First-principles data

Compound  Symmetry  Case  Method  Result
NiAl<sub>2</sub>  No. 71  (001) slab, d<sub>slab</sub> = 16.0 Å  LDA  DOS within ~0.2 eV of E<sub>F</sub> 0.475 states/eV per atom
orthorhombic stannous fluoride  -  (001) slab, d<sub>slab</sub> = 8.2 Å  PET-OMat-S (machine-learned potential)  surface energy 0.05 J/m²